Computed values

According to r²SCAN+rVV10, magnesium telluride (MgTe) (Pmmn) has an average atomic basin volume of magnesium from Bader analysis of 7.6 Å3 and an average atomic basin volume of tellurium from Bader analysis of 61.8 Å3.
According to r²SCAN, CaY5In3 (P6_3/mcm) has an average atomic basin volume of calcium from Bader analysis of 16.4 Å3, an average atomic basin volume of yttrium from Bader analysis of 20.8 Å3 and an average atomic basin volume of indium from Bader analysis of 45.8 Å3.
According to r²SCAN+rVV10, Rb2NaLaBr6 (P21/c) has an average atomic basin volume of rubidium from Bader analysis of 29.3 Å3, an average atomic basin volume of sodium from Bader analysis of 9.4 Å3, an average atomic basin volume of lanthanum from Bader analysis of 21.4 Å3 and an average atomic basin volume of bromine from Bader analysis of 43.7 Å3.
According to r²SCAN, LaPdAl (P-62m) has an average atomic basin volume of lanthanum from Bader analysis of 22.2 Å3, an average atomic basin volume of palladium from Bader analysis of 27.4 Å3 and an average atomic basin volume of aluminum from Bader analysis of 16.5 Å3.
According to r²SCAN, LaRuIrP2 (P4/nmm) has an average atomic basin volume of lanthanum from Bader analysis of 19.2 Å3, an average atomic basin volume of ruthenium from Bader analysis of 17.0 Å3, an average atomic basin volume of iridium from Bader analysis of 18.9 Å3 and an average atomic basin volume of phosphorus from Bader analysis of 14.9 Å3.
At the r²SCAN level, YAg4 (I4/m) shows an average atomic basin volume of yttrium from Bader analysis of 14.9 Å3 and an average atomic basin volume of silver from Bader analysis of 20.4 Å3.
According to r²SCAN+rVV10, SnAs2Te4 (R-3m) has an average atomic basin volume of tin from Bader analysis of 24.3 Å3, an average atomic basin volume of arsenic from Bader analysis of 21.2 Å3 and an average atomic basin volume of tellurium from Bader analysis of 34.2 Å3.
At the r²SCAN+rVV10 level, CsKGeBr4 (I4mm) shows an average atomic basin volume of cesium from Bader analysis of 39.2 Å3, an average atomic basin volume of potassium from Bader analysis of 24.4 Å3, an average atomic basin volume of germanium from Bader analysis of 16.7 Å3 and an average atomic basin volume of bromine from Bader analysis of 40.8 Å3.
According to r²SCAN, LiAc2RhO6 (C2/m) has an average atomic basin volume of lithium from Bader analysis of 2.7 Å3, an average atomic basin volume of rhodium from Bader analysis of 9.6 Å3, an average atomic basin volume of actinium from Bader analysis of 20.0 Å3 and an average atomic basin volume of oxygen from Bader analysis of 12.1 Å3.
At the r²SCAN level, TiNbB4 (Immm) shows an average atomic basin volume of titanium from Bader analysis of 8.4 Å3, an average atomic basin volume of niobium from Bader analysis of 11.3 Å3 and an average atomic basin volume of boron from Bader analysis of 8.4 Å3.
According to r²SCAN, Mg3Rh2Al7 (C2/c) has an average atomic basin volume of magnesium from Bader analysis of 6.7 Å3, an average atomic basin volume of rhodium from Bader analysis of 38.6 Å3 and an average atomic basin volume of aluminum from Bader analysis of 16.5 Å3.
According to r²SCAN+U, iron pyroborate (Fe2B2O5) (P-1) has an average atomic basin volume of iron from Bader analysis of 9.9 Å3, an average atomic basin volume of boron from Bader analysis of 1.5 Å3 and an average atomic basin volume of oxygen from Bader analysis of 13.7 Å3.
According to r²SCAN, Y3IrAgAuIn3 (P-6) has an average atomic basin volume of yttrium from Bader analysis of 15.8 Å3, an average atomic basin volume of iridium from Bader analysis of 28.9 Å3, an average atomic basin volume of silver from Bader analysis of 22.9 Å3, an average atomic basin volume of gold from Bader analysis of 29.9 Å3 and an average atomic basin volume of indium from Bader analysis of 24.0 Å3.
At the r²SCAN+U+rVV10 level, Tl3NiCl6 (P2_1/c) shows an average atomic basin volume of thallium from Bader analysis of 27.9 Å3, an average atomic basin volume of nickel from Bader analysis of 10.0 Å3 and an average atomic basin volume of chlorine from Bader analysis of 27.8 Å3.
At the r²SCAN level, Zr2FeNiSb2 (R3m) shows an average atomic basin volume of zirconium from Bader analysis of 14.9 Å3, an average atomic basin volume of iron from Bader analysis of 15.5 Å3, an average atomic basin volume of nickel from Bader analysis of 16.0 Å3 and an average atomic basin volume of antimony from Bader analysis of 25.9 Å3.
According to r²SCAN, ScCu4Si2 (P4_2/mnm) has an average atomic basin volume of scandium from Bader analysis of 11.1 Å3, an average atomic basin volume of copper from Bader analysis of 12.6 Å3 and an average atomic basin volume of silicon from Bader analysis of 16.5 Å3.